Calculated properties

Compound, Symmetry, Functional, Remark, Heat of formation [eV atom⁻¹]
hexagonal lanthanum copper lead sulfide (La₃CuPbS₇), #173, HSE, -, -1.63
tetragonal intermetallic YScSn₆, #123, PET-MAD-S 1.6 (machine-learned potential), -, -0.31
AgScTe2, I-42d, HSE, -, -0.84
VRu2NbN4, P3m1, PET-OMat-S (machine-learned potential), -, -0.20
trigonal Hf₂PtS₄Te₂, #156, LDA, doubtful: it includes the strain energy of another functional's geometry, -1.08
monoclinic intermetallic Ag₅Pd₃, #10, MACE-MPA-0 (machine-learned potential), -, -0.05
cubic intermetallic LiZrPdGa, #215, r²SCAN, -, -0.54
hexagonal Mn₃Ga, -, r²SCAN, -, -0.10
UMn2Ge2, I4/mmm, r²SCAN, doubtful, -0.32
MgPb2ZnTe4, P3m1, GGA-PBEsol, -, -0.32
Ca2SnO4, I4/mmm, HSE, -, -2.43
tetragonal ordered Hf₀.₅Ti₂.₅Si₂, #83, RPA@r2SCAN, -, -0.70
trigonal TeAsCl, #156, MACE-MPA-0+D3(BJ) (machine-learned potential), -, -0.37
chalcopyrite AgAlS₂, -, LDA, doubtful: it includes the strain energy of another functional's geometry, -0.82
Ag2PbS3, Cmc21, GGA-PBEsol, -, -0.09
monoclinic intermetallic Ti₃Pt₅, #10, SevenNet-0 (machine-learned potential), doubtful: it relaxed to a cell whose proportions differ from the given one's by over 8%, -0.96